- amorphous Sb15Si21Te64: r²SCAN+rVV10 (remark: a learned potential made the glass) electronic dielectric constant 11.4, static dielectric constant (electronic + ionic) 20.6
- amorphous O0.6Zn0.2Sn0.2, Li atom occupying a Zn site, averaged over sites: HSE (remark: this method failed its lab check; a learned potential made the glass) transition level ε(0/1−) measured from the VBM 0.79 eV, transition level ε(0/1−) measured down from the CBM 1.71 eV